{"formula": "C4H11NO2S", "sg": "Pmn21", "xc": "rVV10", "formation energy [eV/atom]": -0.39}